Computed values

Q: What does SCAN give for Sr3PbO4 [Pm-3m, cubic] (remark: doubtful: the cell and its end members may not have kept one structure)?
A: The formation energy referenced to the Fm-3m phases of SrO and PbO is -38.64 meV atom⁻¹.